Calculated properties

PBEsol on HSE06 geometries gives a Zr-for-Al substitution neighboring a Ge-for-Al substitution (Zr_{Al}–Ge_{Al}) in wurtzite aluminum nitride (space group P63mc) (charge -1, spin 1/2, about Cs symmetry) a net spin on all the Al atoms of 0.17 electrons, a net spin on all the Ge atoms of 0.13 electrons, a net spin on all the N atoms of 0.27 electrons and a net spin on all the Zr atoms of 0.43 electrons. PBEsol on HSE06 geometries predicts that the Cu interstitial neighboring a Zn-for-Al substitution (Cu_{i}–Zn_{Al}) in sapphire (aluminum oxide) (charge +1, spin 1/2, about C1 symmetry) has a net spin on all the Al atoms of 0.01 electrons, a net spin on all the Cu atoms of 0.56 electrons, a net spin on all the O atoms of 0.43 electrons and a net spin on all the Zn atoms of 0.00 electrons.